DFT results

adsorption system of Br₂ on hydroxylated HfO₂(1̄11) (monoclinic phase), 2.3 terminal and 2.3 bridging OH nm^-2, coverage 0.76 per nm², intact by ωB97M-V//r2SCAN+rVV10 (remark: not checked against measurements) → electronic adsorption energy ΔE_ads, exothermic negative -0.71 eV
HexSH adsorbed on bare Cu2O(111), coverage 0.81 per nm², intact by ωB97M-V//r2SCAN+rVV10 (remark: not checked against measurements) → electronic adsorption energy ΔE_ads, exothermic negative -2.23 eV
Si(OEt)4 adsorbed on bare TiN(100), coverage 0.86 per nm², intact by vdW-DF2 (remark: the same calculation in r2SCAN+rVV10 missed its lab check) → electronic adsorption energy ΔE_ads, exothermic negative -1.30 eV
HF on Al-terminated γ-TiAl(110) by optB88-vdW//rev-vdW-DF2 (remark: the same calculation in rev-vdW-DF2 missed its lab check; some starts fell apart, so it may be short-lived) → adsorbate binding energy (negative = attractive) -0.27 eV
C₂H₂ on an unpassivated Si(100) wafer surface, p(2×2) with buckled dimers, coverage 0.85 per nm², intact by HSE06-D3//r2SCAN+rVV10 (remark: the same calculation in r2SCAN+rVV10 missed its lab check) → electronic adsorption energy ΔE_ads, exothermic negative -3.07 eV
BHF₂/Mo(321) by r2SCAN+rVV10//rev-vdW-DF2 (remark: the same calculation in rev-vdW-DF2 missed its lab check) → adsorbate binding energy (negative = attractive) -1.41 eV, formation energy referenced to gas-phase HF, BH₃ and H₂ -4.42 eV
HfBr4 adsorbed on hydroxylated anatase TiO2(001), with 4.7 terminal OH per nm², coverage 0.78 per nm², intact by rev-vdW-DF2//r2SCAN+rVV10 (remark: not checked against measurements; distant slab atoms move, so it may depend on the cell's size; the real surface's reconstruction is left out) → electronic adsorption energy ΔE_ads, exothermic negative -1.08 eV
O₂ on amorphous SiO₂ carrying OSiMe3 and OH at 2.1 and 2.1 per nm², respectively, coverage 0.69 per nm², intact by r2SCAN+rVV10 (remark: not checked against measurements; one small patch, and a learned potential made the glass; the surface is metastable, as it has a lower form; at best metastable, as a reacted form is lower in r2SCAN+rVV10) → electronic adsorption energy ΔE_ads, exothermic negative -0.19 eV
AlMe2Cl adsorbed on β-Si3N4(0001) with 6.0 F and 6.0 NH per nm², coverage 0.67 per nm², intact by HSE06-D3//r2SCAN+rVV10 (remark: not checked against measurements; counts from the monomer, though the vapour can be largely dimers) → electronic adsorption energy ΔE_ads, exothermic negative -0.97 eV
CH4 adsorbed on bare cubic TaN(100), distorted, coverage 0.65 per nm², intact by RPA@PBEsol//r2SCAN+rVV10 (remark: not checked against measurements; the thin slab distorts; the surface is metastable, as it has a lower form) → electronic adsorption energy ΔE_ads, exothermic negative -0.10 eV
HF adsorbed on fluorinated α-Al2O3(0001), with 15.3 bridging F per nm², coverage 0.73 per nm², intact by HSE06-D3//r2SCAN+rVV10 (remark: not checked against measurements) → electronic adsorption energy ΔE_ads, exothermic negative -0.14 eV
AlN(0001) with NH₂ on three of every four top Al atoms and NH₃ on the fourth, with adsorbed TaCl₅, coverage 1.00 per nm², intact by HSE06-D3//r2SCAN+rVV10 (remark: not checked against measurements; the slab has an unscreened polarization field) → electronic adsorption energy ΔE_ads, exothermic negative -0.78 eV